Computed values

PBEsol+D3 run on kyanite (Al2SiO5), pressurized to 3 GPa finished: hole mass (harmonic mean over directions) = 2.401 m_e
optB86b-vdW run on orthorhombic GaMg2AgSe4 (space group Pmn21), biaxial ε∥ = +2.4%, (010) plane finished: hole mass (harmonic mean over directions) = 0.445 m_e
DFT-LDA run on BeCd4Zn3Se8 (space group Pm) finished: hole mass (harmonic mean over directions) = 0.240 m_e
RPBE run on Hg3Zn2CdS3Se3 (space group P31m) finished: hole mass (harmonic mean over directions) = 0.121 m_e
GGA-PBE run on InAl5N6 (space group Cm) (remark: doubtful) finished: hole mass (harmonic mean over directions) = 1.295 m_e
GFN1-xTB (tight binding) run on HfGeSi4N8 (space group Pm) (remark: doubtful) finished: hole mass (harmonic mean over directions) = 3.598 m_e
r²SCAN run on LiBaLaTeO6 (space group F-43m), at 16 GPa (remark: doubtful) finished: hole mass (harmonic mean over directions) = 1.238 m_e
DFT-LDA run on trigonal InB2N2P (space group P3m1) finished: hole mass (harmonic mean over directions) = 0.353 m_e
GGA-PBEsol run on trigonal ZrSiC2 (space group P3m1) finished: hole mass (harmonic mean over directions) = 0.697 m_e
DFT-LDA run on MgZnGe2O6 (space group R3) finished: hole mass (harmonic mean over directions) = 2.101 m_e, shear modulus (Hill average) = 88.43 GPa, Young's modulus (Hill average) = 230.8 GPa, elastic constant C11 = 382.6 GPa, elastic constant C12 = 160.5 GPa
PBE+D3(BJ) run on InGa3Se3S (space group P3m1), +3% shear strain between [11-20] and [0001] finished: hole mass (harmonic mean over directions) = 0.205 m_e, energy relative to the unstrained cell = 0.706 meV/atom, shear stress = 0.303 GPa
GGA-PBEsol run on tetragonal ZrAl2SrO6 (space group P4/mmm) finished: hole mass (harmonic mean over directions) = 0.776 m_e